DFT results

Q: What does HSE06 with spin–orbit coupling give for AlAsSb (50% Sb)/In0.1875Ga0.8125As0.375Sb0.625, strained to InAs0.5625P0.4375 (001)?
A: The CBO (second layer − the first layer) is -0.483 eV, the VBO (first layer − the second layer) is -0.558 eV, the computed bandgap of the first layer is 1.465 eV and the computed bandgap of the second layer is 0.424 eV.